UYbO₄ (R3̄m) was studied in r²SCAN+rVV10, where its net magnetization equals 0.0 μB per atom. Within r2SCAN meta-GGA, ZrKSe₂ (R3̄m) is found to have a net magnetization of 0.0 μB per atom. Within r²SCAN+rVV10, PbPdHf (Amm2) is found to have a net magnetization of 0.0 μB per atom. lutetium monosilicide (LuSi) (Pnma) was studied in DFT (PBE), where its net magnetization equals 0.0 μB per atom.